At the DFT-r2SCAN level, molybdenum atom in place of scandium at the Σ5 [001](310) symmetric tilt grain boundary in L12 Al$_3$Sc (one Sc atom replaced by solute per 1.06 nm² of GB, 2.2 Å from the boundary plane) (remark: not checked against measurements) shows an impurity segregation energy with respect to a substitutional lattice site in bulk Al$_3$Sc (negative if bound) of -0.32 eV.